Computed values

## MoTiBi2O8 (space group C2, no. 5)
HSE06 results
theoretical widest gap near the Fermi level: 2.829 eV
theoretical gap between filled and empty levels: 2.829 eV